Computed values

* AlIr in Pm-3m, vacancy-assisted Na migration, substitutional on the Ir site, paired with V_Ir: optB86b-vdW on r2SCAN geometries (remark: not checked against measurements; an upper bound; activation energies built on it missed their lab check) E<sub>m</sub> (3D) 4.62 eV, E<sub>saddle</sub>,max (solute hops) − E<sub>min</sub> (solute–vacancy pair) 1.81 eV
* α-cristobalite SiO2(101) with 4.9 single silanols per nm², reaction O-WF5* + H2 → O-WHF4* + HF (co-reactant's ligand exchange; following O-H* + WF6 → O-WF5* + HF; the grafted W is bonded to one O of the surface), 1.63 nm² cell: HSE06-D3(BJ)//r2SCAN+rVV10 (remark: not checked against measurements) adsorption energy before reaction, E(adsorbed) − E(separated) -0.09 eV, reaction energy with both reactants and products at infinite separation 1.41 eV, energy change from separated reactants to products still adsorbed on the surface 0.91 eV, ΔE<sub>des</sub> of the gaseous product 0.50 eV
* clean rutile TiO<sub>2</sub> (110) surface, ordered monolayer of the thiol C7H8S (R-SH → RS* + H*, R = benzyl, H* on a surface anion): rev-vdW-DF2 (remark: this kind of calculation missed its lab check; sensitive to the slab's thickness; at one density or more, not every molecule is bonded to the surface; at one density or more, protons moved, so the layer isn't quite the equation's product) most stable coverage by energy per molecule (among 2.61, 3.49 and 5.23) 3.49 molecules/nm²
* bare monoclinic HfO2(001), ordered monolayer of the thiol C11H25NS (R-SH → RS* + H*, R = 11-aminoundecyl, H* on a surface anion): BEEF-vdW on rev-vdW-DF2 geometries (remark: this kind of calculation missed its lab check) more stable of the coverages 2.53 and 3.79 by energy per molecule 2.53 molecules/nm²
* bare (100)-oriented copper surface, ordered monolayer of the alcohol C8H18O (R-OH → RO* + ½ H2, R = octyl), areal density 4.51 nm⁻², 2-molecule supercell: rev-vdW-DF2 (remark: not checked against measurements) grafting energy per molecule from the vapour onto the ungrafted surface (favourable when negative) -1.02 eV, energy change per unit area on reaction of the gas with the uncoated surface (negative if energy is released) -4.6 eV/nm², φ (uncoated substrate) 4.81 eV
* Y<sub>2</sub>O<sub>3</sub> (bixbyite), (111) surface, no adsorbates, top Y atom (originally bonded to 5 O) carrying 3 Cl and 1 NH3 (the surface has 3 H on its O atoms), 1.94 nm² slab cell: r2SCAN+rVV10 (remark: a state may be metastable) q<sub>Bader</sub>(Y) 2.19 e, summed ligand Bader charge -2.40 e, displacement of the Y atom away from the surface 0.81 Å, shortest Y–surface bond length 2.15 Å
* 5-layer stack of InSe in AbbA BccB CaaC BccB CaaC stacking, site letters run upward through the stack, cations lowercase and anions uppercase: rev-vdW-DF2 with spin-orbit coupling (remark: not checked against measurements) vacuum-aligned CBM at the Gamma point (top-side vacuum reference) -5.064 eV, layer 1 contribution to the CBM (layers counted from the bottom) 17 %, layer 2 contribution to the CBM (layers counted from the bottom) 21 %, layer 3 contribution to the CBM (layers counted from the bottom) 24 %, layer 4 contribution to the CBM (layers counted from the bottom) 21 %, layer 5 contribution to the CBM (layers counted from the bottom) 18 %
* the reactant complex of the gas-phase abstraction Sc(N(CH3)2)3 + CH3 → Sc(CH3NCH2)(N(CH3)2)2 + CH4, doublet: ωB97X-D3(BJ) entropy relative to the separated reactants at 298 K and 1 bar -131.7 J/(mol K), scandium–carbon interatomic distance for the additional bond joining the reactants 2.23 Å, Sc–C Mayer BO (additional inter-reactant bond) 0.97, Hirshfeld fragment charge (first reactant) 0.31 e, net spin population (α − β) on the first reactant moiety 1.00
* bilayer of MoSiGeN4 (N-Si-N-Mo-N-Ge-N from the bottom) on MoSi2N4 in AbBcBbA BaAcAaB stacking, stacking order: bottom → top, anions: uppercase, in-plane lattices: strained to match: HSE06 on r2SCAN+rVV10 geometries (remark: not checked against measurements) vacuum-aligned VBM at Γ (upper-side vacuum) -6.293 eV, wavefunction weight on layer 1 from the bottom at the valence band edge E<sub>v</sub> 25 %, wavefunction weight on layer 2 from the bottom at the valence band edge E<sub>v</sub> 75 %, K-valley conduction band edge E<sub>c</sub> relative to the vacuum level on the upper side -4.210 eV, layer 1 contribution to the CBM (layers counted from the bottom) 0.00 %, layer 2 contribution to the CBM (layers counted from the bottom) 100 %
* adsorbed Al(CH<sub>3</sub>)<sub>2</sub>F on Al-terminated NiAl(100): detailed balance with unit sticking on optB88-vdW//rev-vdW-DF2 (remark: the same calculation in rev-vdW-DF2 missed its lab check on binding energies; some starts fell apart, so it may be short-lived) common logarithm of the desorption rate coefficient k<sub>des</sub> in s⁻¹ at 200 °C -2.6, common logarithm of the desorption rate coefficient k<sub>des</sub> in s⁻¹ at 300 °C 0.8, common logarithm of the desorption rate coefficient k<sub>des</sub> in s⁻¹ at 400 °C 3.1
* Mo replacing Al at the coincidence heterointerface of Al<sub>3</sub>Sc(111) and the N-terminated (0001) face of WC-prototype TaN, one impurity atom per 0.87 nm², near-coincidence match of 1:4 surface cells, in-plane rotation 0°, misfit accommodated by straining TaN -1.6% and -1.6%: DFT (r2SCAN) (remark: not checked against measurements; an idealized interface, with no sites tried inside the TaN; a lower, rearranged form isn't counted; the conductor would break within itself first; the fracture surfaces are metastable) E<sub>seg</sub>,FS (substitutional site in bulk Al<sub>3</sub>Sc, solute on the Al<sub>3</sub>Sc fracture surface, negative if favourable) 0.11 eV
* Ce-substituted Pca2₁ ZrO<sub>2</sub>, 6.25% of cation sites, uniform cation-plane-crossing switching path through Pbcm (oxygen crosses), (001) film, ε<sub>biax</sub> = +2%, one quasirandom Zr<sub>30</sub>Ce<sub>2</sub>O<sub>64</sub> cell: HSE06 on r2SCAN+rVV10 geometries (remark: not checked against measurements) ferroelectric switching energy barrier 181.2 meV per formula unit